Computed values

| formula | space group | functional | result |
|---|---|---|---|
| tetragonal Hf(P₂S₆)₂ | I4₁/a | r2SCAN | average atomic basin volume of hafnium from Bader analysis 12.5 Å3; average atomic basin volume of phosphorus from Bader analysis 10.6 Å3; average atomic basin volume of sulfur from Bader analysis 28.4 Å3 |
| triclinic C₁₁H₁₂N₄O₈Zn₂ | P-1 | r2SCAN+rVV10 | V/N 9.3 Å3/atom |
| tetragonal Sc₅Sb₄As | I4/mmm | r2SCAN | unscreened intraband plasma energy 2.28 eV; ħω of the lowest plasmon 15.88 eV; solar-weighted absorptance of an optically thick sample 56 %; visible transmittance T_vis at a film thickness of 10 nm 29 %; width of the hyperbolic frequency range 0.00 eV; mean interband ε″ (800–2500 nm) 11 |
| tetragonal Rh₃Zn₂Ga intermetallic | P4/mmm | r2SCAN | V/N 13.3 Å3/atom |
| CaMg3Ni8 | R3m | r2SCAN | Vzz(Ca) -0.22 ×10²¹ V/m²; electric field gradient asymmetry η at the calcium nucleus 0.00; magnitude of the Ca quadrupole coupling constant 0.214 MHz; highest ν_NQR(Ca) 0.046 MHz |
| orthorhombic Zr₆AsSe₂ | Pnnm | r2SCAN | average atomic basin volume of zirconium from Bader analysis 18.5 Å3; average atomic basin volume of arsenic from Bader analysis 24.0 Å3; average atomic basin volume of selenium from Bader analysis 23.9 Å3 |
| orthorhombic Hf₂GaTe (hafnium gallium telluride) | Cmcm | r2SCAN+rVV10 | enthalpy of formation -0.75 eV per atom |
| triclinic Hg₂RhF₈ (mercury rhodium fluoride) | P-1 | r2SCAN shifted to the HSE06 gap | long-wavelength refractive index 1.82; electronic contribution to the dielectric constant 3.32; real refractive index (589 nm) 1.92; birefringence in the long-wavelength limit 0.160; birefringence at 589 nm 0.288; direct optical absorption onset E_onset at 1 μm⁻¹ 2.36 eV |